Calculated properties

Compound & Symmetry & Case & Theory & Remark & Result \\
\hline
rhombohedral NbW & R-3m & - & AM05 & - & N(E) within ~0.4 eV of E$_{F}$ 0.690 states/eV per atom \\
hexagonal Co$_{2}$PBr & P-6m2 & ε$_{biax}$ = -1.5% in the (0001) plane, all other strains zero & DFT (PBE) & without LO-TO splitting & highest-frequency Γ mode without LO–TO splitting 419 cm-1 \\